r2SCAN+rVV10 predicts that a surface Al atom (bonded to 5 O; 1.4 Å below the adsorbate-free surface's top heavy atom) beside the adsorbed product of the step O-H* + WF6 → O-WF5* + HF on hydroxyl-terminated α-Al2O3(0001) at a bridging OH coverage of 15.3 nm⁻² (adsorbate coverage of 0.73 per nm²) (remark: the product may have lower forms) has a shortest Al-O bond distance of 1.80 angstrom and a maximum bond distance r_max(Al–O) of 1.89 angstrom.